DFT results

DFT (r2SCAN) predicts that trigonal InGa3PSb3 (P3m1) (+2% [0001] uniaxial strain) has a lattice constant a of 4.265 Å, a lattice constant c of 14.48 Å, a density of 5.244 g/cm³, a mean distance to the nearest neighbour of 2.590 Å, a shortest distance from Ga to its first shell of neighbours of 2.406 Å and a longest distance from Ga to its first shell of neighbours of 2.710 Å.

DFT (r2SCAN) gives orthorhombic BaSBr (Immm) a lattice constant a of 4.516 Å, a lattice constant b of 6.231 Å, a lattice constant c of 15.14 Å, a density of 3.886 g/cm³ and a mean distance to the nearest neighbour of 2.873 Å.

DFT (r2SCAN) predicts that rhombohedral La2LuAlO6 (R-3) has a lattice constant a of 5.694 Å, a lattice constant c of 13.61 Å, a density of 7.506 g/cm³ and a mean distance to the nearest neighbour of 2.044 Å.

DFT (r2SCAN) predicts that orthorhombic TiAu5 (Cmmm) (P = 5 GPa) has a lattice constant a of 4.161 Å, a lattice constant b of 12.30 Å, a lattice constant c of 3.935 Å, a density of 17.03 g/cm³, a mean distance to the nearest neighbour of 2.804 Å and a shortest distance from Ti to its first shell of neighbours of 2.800 Å.

DFT (r2SCAN) gives rhombohedral NaGeCl3 (R3c) ((0001) plane strained biaxially by +1.5%) a lattice constant a of 7.292 Å, a lattice constant c of 19.77 Å, a density of 2.210 g/cm³, a mean distance to the nearest neighbour of 2.451 Å, a shortest distance from Cl to its first shell of neighbours of 2.372 Å and a longest distance from Cl to its first shell of neighbours of 2.372 Å.

DFT (r2SCAN) gives Cu3SbS4 (P-43m) a lattice constant a of 5.373 Å, a density of 4.716 g/cm³, a mean distance to the nearest neighbour of 2.308 Å and a mean distance from S to its 4 nearest neighbours of 2.329 Å. Experiment gives Cu3SbS4 (famatinite, I-42m) a density of 4.52 g/cm³.

DFT (r2SCAN) gives tetragonal HfVGe (P4/nmm) a lattice constant a of 3.683 Å, a lattice constant c of 7.254 Å, a density of 10.20 g/cm³, a mean distance to the nearest neighbour of 2.629 Å and a mean distance from Hf to its 5 nearest neighbours of 2.749 Å.

DFT (r2SCAN) gives Ge4Si3C (P3m1) a lattice constant a of 3.756 Å, a lattice constant c of 12.47 Å, a density of 4.215 g/cm³ and a mean distance to the nearest neighbour of 2.247 Å.